First-principles data

[rev-vdW-DF2] H absorbed interstitially just under the Si-terminated (112) surface of MoSi2 (tetragonal), least strongly bound atom of the H adlayer (9.7 nm⁻², 8 per cell), lowest-energy site at a depth of 2.15 to 4.3 Å, other adatoms remaining on the surface: H vibrational frequency (lowest of three modes, frozen lattice) = 935 cm-1, median of the three hydrogen vibration frequencies in the rigid-lattice approximation = 1063 cm-1, wavenumber ν̃ of the highest of three localised hydrogen vibrations in a static lattice = 1302 cm-1
[rev-vdW-DF2] subsurface interstitial H under the Al-terminated Al3Ta(110) surface, 1.4 H atoms/nm², most stable site 2.15 to 4.3 Å deep: H vibrational frequency (lowest of three modes, frozen lattice) = 509 cm-1, median of the three hydrogen vibration frequencies in the rigid-lattice approximation = 673 cm-1, wavenumber ν̃ of the highest of three localised hydrogen vibrations in a static lattice = 1647 cm-1
[rev-vdW-DF2] H absorbed interstitially just under the (111) surface of Ir, 1.7 H atoms/nm², lowest-energy site within 2.15 Å below the surface: H vibrational frequency (lowest of three modes, frozen lattice) = 831 cm-1, median of the three hydrogen vibration frequencies in the rigid-lattice approximation = 836 cm-1, wavenumber ν̃ of the highest of three localised hydrogen vibrations in a static lattice = 1586 cm-1
[rev-vdW-DF2] H adatom on the Si-terminated NiSi2(111) surface, 2.0 H/nm², most stable site: H vibrational frequency (lowest of three modes, frozen lattice) = 518 cm-1, median of the three hydrogen vibration frequencies in the rigid-lattice approximation = 531 cm-1, wavenumber ν̃ of the highest of three localised hydrogen vibrations in a static lattice = 2029 cm-1
[rev-vdW-DF2] saddle-point configuration for an inward H hop at the Pt(111) surface, 2.1 H atoms per nm², between the lowest-energy surface and subsurface (depth ≤ 2.15 Å) sites: frequency ν of the softer of the two H vibrations perpendicular to the diffusion path, host held fixed = 208 cm-1, ν_⊥(H) (higher of two modes perpendicular to the path, fixed host) = 1187 cm-1
[rev-vdW-DF2] subsurface interstitial H under the Si-terminated IrSi(011) surface, axes b < a < c, the most weakly bound atom of an adsorbed layer of 10.2 H atoms/nm² (8 per cell), with the others left on the surface, most stable site up to 2.15 Å deep: H vibrational frequency (lowest of three modes, frozen lattice) = 606 cm-1, median of the three hydrogen vibration frequencies in the rigid-lattice approximation = 903 cm-1, wavenumber ν̃ of the highest of three localised hydrogen vibrations in a static lattice = 1030 cm-1
[rev-vdW-DF2] H absorbed interstitially just under the (0001) surface of Ru, least strongly bound atom of the H adlayer (15.7 nm⁻², 9 per cell), lowest-energy site at a depth of 2.15 to 4.3 Å, other adatoms remaining on the surface: H vibrational frequency (lowest of three modes, frozen lattice) = 872 cm-1, median of the three hydrogen vibration frequencies in the rigid-lattice approximation = 945 cm-1, wavenumber ν̃ of the highest of three localised hydrogen vibrations in a static lattice = 946 cm-1
[rev-vdW-DF2] transition state for diffusion of H into the stepped Mo(321) surface, the most weakly bound atom of an adsorbed layer of 10.8 H atoms/nm² (6 per cell), with the others left on the surface, between its most stable site up to 2.15 Å deep and that 2.15 to 4.3 Å deep: frequency ν of the softer of the two H vibrations perpendicular to the diffusion path, host held fixed = 1300 cm-1, ν_⊥(H) (higher of two modes perpendicular to the path, fixed host) = 1956 cm-1